First-principles data

DFT-HSE06 predicts that the (110) surface of Ta-Mo-Ni-Al compound TaMoNiAl (space group F-43m) (6.5 Å thick) has a calculated band gap of 0.00 eV.
HSE12s+SOC gives the (101) surface of Y-Ni-Cu compound YNi2Cu4 (space group I4/mmm) (3.8 Å thick) a calculated band gap of 0.00 eV.
r2SCAN+D3(BJ) predicts that a sheet of BiSb2GaTe6 (space group Cm) (3L) has a calculated band gap of 0.54 eV.
EV93 predicts that CrFeCo2 (space group C2/m) has a calculated band gap of 0.00 eV.
HLE16 gives cubic calcium fluoride a calculated band gap of 9.15 eV. Experiment gives it a band gap of 12.1 eV (bulk).
DFT (LDA) gives the (0001) surface of Mg-Y-Cu compound Mg3YCu3 (space group P63/m) (6.5 Å thick) a calculated band gap of 0.00 eV.
r2SCAN+rVV10 predicts that the Fe-Pd-Ni compound FePd8Ni2 (space group C2/m) has a calculated band gap of 0.00 eV.
vdW-DF3-opt2 predicts that the W-Pt-Au compound WPtAu (space group P4/nmm) has a calculated band gap of 0.00 eV.
DFT-HSE06 gives a (001) film of Co-Ni compound Co5Ni2 (thickness ≈ 11 Å, indexed as {210} in the underlying cubic cell, Cu substituted for the outermost Co) a calculated band gap of 0.00 eV.
HISS+SOC predicts that the (100) surface of Mg-Y-Cu compound MgY2Cu2 (space group P4/mbm) (3.8 Å thick) has a calculated band gap of 0.00 eV.
DFT (LDA) gives Ta4C2Se3S (space group Pm) a calculated band gap of 0.00 eV.
HSE03 gives a (110) film of K2NaZnF6 (potassium sodium zinc fluoride) (ca. 9 Å thick, outermost fluorine exchanged for chlorine) a calculated band gap of 0.00 eV.
HSE06+D3 gives a sheet of RhGaSe3 (space group P21/m) (1 layer) a calculated band gap of 1.67 eV.
mBEEF predicts that the (11-20) surface of BeCdZnTe3 (space group P3m1) (4.3 Å film) has a calculated band gap of 2.77 eV.
HISS predicts that Ca6NiAs2 (space group P-62m) has a calculated band gap of 0.00 eV.
mBEEF predicts that Hf2NiC (space group Cmcm) has a calculated band gap of 0.00 eV.
DFT-PBEsol predicts that the (010) surface of Ca3Sc2HfAs6 (space group C2/m) (11.8 Å film) has a calculated band gap of 0.32 eV.
DFT-r2SCAN gives the (010) surface of MgTiAu4 (space group Cmmm) (4.3 Å film) a calculated band gap of 0.00 eV.
HSE12 gives the (010) surface of Mg3Zn3S5Se (space group Cm) (5.9 Å film) a calculated band gap of 3.99 eV.
vdW-DF-C09 gives MnAlSi (manganese aluminum silicide) (space group I4mm) a calculated band gap of 0.47 eV.
DFT-HSE06 gives the La-Pd-Sn compound La4Pd2Sn5 (space group C2/m) a calculated band gap of 0.00 eV.
DFT-HSE06 gives a (11-20) film of TiRhGe (about 9 Å thick (on the ordered crystal's own axes), with Ir for the outermost Rh) a calculated band gap of 0.00 eV.
DFT-PBEsol predicts that the Nb-Mo-Pt compound NbMoPt4 (space group Pmmm) has a calculated band gap of 0.00 eV.
MS0 predicts that the (11-20) surface of Co-Ag-Al compound Co2AgAl4 (space group R-3m) (5.6 Å thick) has a calculated band gap of 0.00 eV.
HISS gives TaMn4Al3 (space group P4/mmm) a calculated band gap of 0.00 eV.
HSE12s gives LaFe2Si (lanthanum iron silicide) (space group R3m) a calculated band gap of 0.00 eV.
DFT-HSE06 predicts that Hf2Zr2NbN5 (space group Imm2) has a calculated band gap of 0.00 eV.
DFT-HSE06 gives the (101) surface of La4Y4Sc (space group I4/mmm) (9.1 Å film) a calculated band gap of 0.00 eV.
DFT-HSE06 predicts that the (001) surface of SrPt4Ga2 (space group P42/mnm) (6.0 Å film) has a calculated band gap of 0.00 eV.
HISS gives a (100) film of Mg-Sc-Sn compound Mg2ScSn3 (film thickness ca. 9 Å, Miller indices {110} in the underlying tetragonal lattice, Cd substitution at the outermost Mg positions) a calculated band gap of 0.00 eV.
HSEsol predicts that the (11-20) surface of KZnSb (potassium zinc antimonide) (space group P-6m2) (11.2 Å thick) has a calculated band gap of 1.18 eV.
rVV10 predicts that CuBiS2 (copper bismuth sulfide) (space group R-3m) has a calculated band gap of 0.70 eV. In the lab, CuBiS2 (Pnma) shows a band gap of 1.65 eV (approximate value).